| Compound | Space group | System | Method | Result |
|---|---|---|---|---|
| Hf15VO32 | Cm | - | HSEsol | heat of formation -3.5 eV per atom |
| Mn5Ir | Cmmm | (101) surface | r²SCAN | vacuum work function 3.9 eV |